DFT results

With PBE, we obtain for Zn$_{3}$SSe$_{2}$ (11$\bar{2}$0) (space group P3m1) (4.0 Å film) an average nearest-neighbor distance ⟨d$_{NN}$⟩ of 2.338 angstrom, a separation of the film's two opposite outermost atomic planes of 2.480 angstrom and a closest atom–atom distance of 2.269 angstrom.
Calculations on an atomically thin sheet of HfSnSe$_{4}$ (space group C2/m) (1 layer) with PBE+D3(BJ) yield an average nearest-neighbor distance ⟨d$_{NN}$⟩ of 2.692 angstrom, an out-of-plane distance between the outermost atoms of 3.203 angstrom, a lattice parameter a of 3.735 angstrom and a unit-cell edge length b of 6.665 angstrom.
Calculations on the (010) surface of TiNbSi2 (space group Immm) (6.7 Å film) with PBEsol yield an average nearest-neighbor distance ⟨d$_{NN}$⟩ of 2.569 angstrom, a separation of the film's two opposite outermost atomic planes of 4.340 angstrom and a closest atom–atom distance of 2.534 angstrom.
With PBEsol, we obtain for D019 Ti$_{3}$In (0001) (9.5 Å film) an average nearest-neighbor distance ⟨d$_{NN}$⟩ of 2.782 angstrom, a separation of the film's two opposite outermost atomic planes of 7.471 angstrom and a closest atom–atom distance of 2.744 angstrom.